PBEsol run on Li2CoSnS4 [Fmm2] finished: ΔH_f = -0.70 eV per atom
optB86b-vdW run on ordered In0.5Ga0.5Se0.5Te0.5 [P-3m1, trigonal] finished: ΔH_f = -0.35 eV per atom
PET-MAD-S 1.6 (machine-learned potential) run on HfZrCN [Cm, monoclinic] finished: ΔH_f = -1.59 eV per atom
rev-vdW-DF2 run on NbTi2Si6 [C222] (remark: doubtful: it includes the strain energy of another functional's geometry) finished: ΔH_f = -0.55 eV per atom
PBEsol run on ordered Hf0.5Zr0.5N [C2/m, monoclinic], C2/m order finished: ΔH_f = -1.97 eV per atom
PBE run on SnHfSr2O6 [Fm-3m, cubic] finished: ΔH_f = -2.81 eV per atom
PBE+U run on In4IrGd [P2_1/m, monoclinic] finished: ΔH_f = -0.37 eV per atom
PBE+U run on PbNi2EuDy [P4_2/mnm, tetragonal] finished: ΔH_f = -0.30 eV per atom
PBEsol run on ScZn2S3F [P-6m2] finished: ΔH_f = -1.46 eV per atom
r2SCAN run on HfSnS4 [C2/m] (remark: doubtful: it includes the strain energy of another functional's geometry) finished: ΔH_f = -1.11 eV per atom
r2SCAN run on WGeTi [C2/m, monoclinic] finished: ΔH_f = -0.19 eV per atom
LDA run on SnGeBi2Se5 [R3m, rhombohedral] finished: ΔH_f = -0.36 eV per atom
PBEsol run on PtPdSTe [Pmm2, orthorhombic] finished: ΔH_f = -0.26 eV per atom
PBE+U run on PdMnRbF5 [Imma, orthorhombic] finished: ΔH_f = -2.49 eV per atom
PET-MAD-S 1.6 (machine-learned potential) run on Nb4C3N [Pm-3m, cubic] finished: ΔH_f = -0.80 eV per atom
vdW-DF-cx run on SnCdO2 [P4mm, tetragonal] (remark: doubtful: it relaxed to a cell whose proportions differ from the given one's by over 8%) finished: ΔH_f = -1.10 eV per atom
r2SCAN run on ordered Ga1.5Al0.5O3 [Cm, monoclinic] (remark: doubtful: it includes the strain energy of another functional's geometry) finished: ΔH_f = -2.41 eV per atom
PBE run on monoclinic GaInO3 [C2/m, monoclinic] finished: ΔH_f = -1.61 eV per atom
SevenNet-l3i5 (machine-learned potential) run on ordered Sc0.4In0.2Al0.4N [Immm, orthorhombic] finished: ΔH_f = -1.06 eV per atom
MACE-MPA-0 (machine-learned potential) run on AlGaO3 [R3c, rhombohedral] finished: ΔH_f = -2.58 eV per atom
PBEsol run on BiAlAg6 [Pmm2, orthorhombic] (remark: doubtful: it includes the strain energy of another functional's geometry) finished: ΔH_f = 0.02 eV per atom
PET-MAD-S 1.6 (machine-learned potential) run on GaSb3Se2Te4 [Cm, monoclinic] finished: ΔH_f = -0.23 eV per atom
LDA run on rocksalt BN finished: ΔH_f = -0.17 eV per atom; vs observed: BN (phase not stated): formation enthalpy -254.4 kJ/mol (298 K)
PBE run on Co10NiCu [P3m1] finished: ΔH_f = 0.02 eV per atom